Simulation summary

[r2SCAN] HfO2 (P21/c), baddeleyite structure, axes a < b < c, β = 100°, in tension along [001], other stresses relaxed: shortest Hf-O distance (among the unstrained crystal's neighbours, at the highest stress) = 2.03 Å, longest Hf-O distance (among the unstrained crystal's neighbours, at the highest stress) = 2.44 Å, shortest O-O distance (among the unstrained crystal's neighbours, at the highest stress) = 2.56 Å, longest O-O distance (among the unstrained crystal's neighbours, at the highest stress) = 2.59 Å
[ωB97X-D3(BJ)] gaseous Hf(OMe)3(SMe)⁻, doublet, anion of: (methanethiolato)trimethoxohafnium (remark: the ion is at best metastable): shortest Hf-O distance (center to ligand) = 1.986 Å, longest Hf-O distance (center to ligand) = 1.997 Å, Hf-S distance = 2.558 Å, smallest O-Hf-O angle = 94 degrees, largest O-Hf-O angle = 166 degrees, smallest O-Hf-S angle = 83 degrees